{"formula": "clean Al(111)", "case": "surface Al atom (bonded to 8 Al, and to O of the adsorbate; 0.2 Å above the adsorbate-free surface's top heavy atom; one of 2 alike) beside reacted RuO4 (split into O3Ru (on Al) and O (on Al)), 0.91 nm⁻² coverage", "xc": "r2SCAN+rVV10", "remark": "other products may be lower", "shortest Al–Al bond length [Å]": 2.78, "longest Al–Al bond length [Å]": 2.96, "interatomic distance of the Al-O bond (substrate to adsorbate) [Å]": 1.85}